Simulation summary

compound  symmetry  system  theory  remark  result
RbClF  I4/mmm, #139  -  r2SCAN+D4  -  volume 24 Å³/atom
Al3PNSb  P3m1, #156  -  r2SCAN meta-GGA  -  density 3.543 g/cm³; mean distance to the nearest neighbour 2.213 Å; lattice constant a 3.758 Å; lattice constant c 18.98 Å; mean distance from the N site to its 4 nearest neighbours 2.131 Å
MgBi2O6  P42/mnm, #136  (001) biaxial strain, ε = -1%  r2SCAN meta-GGA  -  volume 13 Å³/atom
MgMnC2O6  R-3, #148  -  HSE06 hybrid DFT  -  calculated band gap 5.5 eV
Mg2SnGeAs4  I-4  -  r2SCAN meta-GGA  -  formation energy -0.4 eV/atom
Lu4S3O4  Amm2  -  r2SCAN meta-GGA  -  formation energy -3.1 eV/atom
LiAlS2  I-42d, #122  -  r2SCAN meta-GGA  without LO-TO splitting  highest zone-center phonon 441 cm-1
ZnCd3S2Te2  Fmm2  -  PET-OMAD-S (machine-learned potential)  -  bulk modulus 51 GPa
InSbSSe2  P3m1, #156  -  DFT-LDA  without LO-TO splitting  highest zone-center phonon 226 cm-1
AlSe  P63/mmc, #194  -  rev-vdW-DF2  -  volume 20 Å³/atom
Heusler TiCo2Al  Fm-3m  +3.6% biaxial strain in the (001) plane  BLYP  -  calculated band gap 0.0 eV
KInS2  I-4m2, #119  -  DFT (PBEsol)  -  elastic Debye temperature 232.1 K
InAlGa2TeSe3  Cm, #8  -  rVV10  -  lowest optical phonon at the zone centre (negative if imaginary) 44.27 cm⁻¹
MgTiRuIr  F-43m, #216  (111) biaxial strain, ε = +2%  PET-MAD-S 1.6 (machine-learned potential)  -  lowest optical phonon at the zone centre (negative if imaginary) 161.2 cm⁻¹
YInSTe  R3m, #160  -  rMGGAC  -  hole mass (harmonic mean over directions) 0.336 m_e
TiCuAl5  P4/mmm, #123  -  EAM (force field)  doubtful: it relaxed to a cell whose proportions differ from the given one's by over 8%; without LO-TO splitting  highest zone-center phonon 292 cm-1